Compound & Space group & Functional & Computed bandgap [eV] & experimental value \\
\hline
InTi$_2$N & R$\bar{3}$m, no. 166 & r2SCAN meta-GGA & 0.0 & InTi2N (Cr2AlC type, P63/mmc): band gap = 0 eV (a metal, no gap) \\
beta-FeP$_4$ & C2/c, no. 15 & HSE06 hybrid DFT & 1.7 & FeP4 (monoclinic, P21/c): band gap = 0.32 eV (300 K, thermal gap, twice the resistivity activation energy, resistivity vs temperature) \\